AlB2N3 in I-4m2, (100)-oriented surface, d_slab = 4.1 Å | DFT (PBEsol) | γ_surf 2.63 J m⁻²
SnGeS2 in Pmc21, two-dimensional structure, layer number N = 1 | DFT (PBEsol) | calculated E_g (direct) 1.700 eV
SnC in Fm-3m, Li substituting for Sn, 1 in 16 | DFT (PBE) (remark: doubtful) | electronic density of states near the Fermi level (within about 0.4 eV) 0.428 states/eV per atom
cubic rhenium trioxide, nitrogen replacing oxygen, substitution level 1/24 | DFT (r2SCAN) | a 3.767 Å | mean dopant-site bond length (CN = 2) 1.838 Å | relative variation of the volume per atom 0.117 %
TiGeO4 in P21/c, (001) surface, 9.8 Å film | optB88-vdW | electron affinity 5.00 eV
CdIn2O4 in I41/amd, N substituting for O, 1 in 16 | SevenNet-0 (machine-learned potential) | energy of substitution 4.47 eV
MgCa3F8 in Pm-3m | PET-MAD-S 1.6 (machine-learned potential) | volume 12.6 Å³/atom
NiFe3B4 in Pmn21 | DFT (PBEsol) | E_form -0.43 eV atom⁻¹